Compound; Space group; System; Theory; Remark; Result
monoclinic HfO2; -; C_O center, on O bonded to 4 Hf at 2.20 Å on average, magnetization 1 μB per cell at charge -1 and 0 μB per cell at charge -2; r²SCAN + one-dimensional multiphonon theory with HSE06 coupling; "one charge is never the lowest (negative U); the host also self-traps holes; from an extrapolated curve; other routes probably dominate; such values missed their lab check badly, and real capture can be far faster"; hole capture cross section by direct multiphonon emission at 300 K for the defect in charge state -2 4.7e-21 cm²
4H-SiC; -; H_i center, spin magnetic moments of 1 and 0 μB in charge states 0 and -1, respectively, metastable in charge state -1; HSE06 + one-dimensional multiphonon theory; "one charge is never the lowest (negative U); other routes probably dominate; such values missed their lab check badly, and real capture can be far faster"; "hole capture cross section by direct multiphonon emission at 300 K for the defect in charge state -1 3.8e-19 cm²; hole capture cross section by direct multiphonon emission at 150 K for the defect in charge state -1 6.3e-19 cm²; hole capture cross section by direct multiphonon emission at 450 K for the defect in charge state -1 3.4e-19 cm²; Cp (300 K, direct multiphonon capture, defect charge q = -1 before capture) 3.5e-12 cm³/s; local Arrhenius activation energy of the cross-section for capturing a hole at charge -1, near 300 K -0.01 eV"
diamond cubic Si; Fd-3m; Au_Si–In_Si complex, N↑ − N↓ equivalent to 1 μB at q = +1 and 2 μB at q = 0; DD-r²SCAN + one-dimensional multiphonon theory with HSE06 coupling; "the spin is unsure; from an extrapolated curve; other routes probably dominate; such values missed their lab check badly, and real capture can be far faster"; hole capture cross section by direct multiphonon emission at 300 K for the defect in charge state 0 5.4e-16 cm²
wurtzite GaN; -; Ti_i center, N↑ − N↓ equivalent to 0 μB at q = +4 and 1 μB at q = +3; DD-r²SCAN + one-dimensional multiphonon theory with HSE06 coupling; "an unsure charge correction; the repulsion is overstated; such values missed their lab check badly, and real capture can be far faster"; hole capture cross section by direct multiphonon emission at 300 K for the defect in charge state +3 2.7e-22 cm²
β-Si3N4; -; Se_N center, N site surrounded by 3 Si atoms averaging 1.73 Å away, m_tot(q = +1) = 0 μB, m_tot(q = 0) = 1 μB, q = +1 not in its ground-state configuration; HISS + one-dimensional multiphonon theory with HSE06 coupling; "one charge is never the lowest (negative U); one vibration describes it poorly; from an extrapolated curve; near or past the s-wave limit, so it only shows fast capture; such values missed their lab check badly, and real capture can be far faster"; direct non-radiative multiphonon capture cross-section for electrons at 300 K, defect initially in charge state +1 5.5e-13 cm²
HfZrO4; Pc; Co on Hf's site, net spin 2 μB at charge +1 and 3 μB at charge 0, in a metastable form at charge 0; DD-r²SCAN + one-dimensional multiphonon theory with HSE06 coupling; "the same atoms are lower as another defect; the carrier changes its orbital on the way; a real capture probably passes through an excited state; the host also self-traps holes; such values missed their lab check badly, and real capture can be far faster"; hole capture cross section by direct multiphonon emission at 300 K for the defect in charge state 0 9.8e-15 cm²
InGaZnO4; P2/m; Sb_Ga center, cation-ordered structure, total magnetic moment 0 μB for q = +2 and 1 μB for q = +1; DD-r²SCAN + one-dimensional multiphonon theory with HSE06 coupling; "one charge is never the lowest (negative U); from an extrapolated curve; near or past the s-wave limit, so it only shows fast capture; such values missed their lab check badly, and real capture can be far faster"; direct non-radiative multiphonon capture cross-section for electrons at 300 K, defect initially in charge state +2 4.3e-12 cm²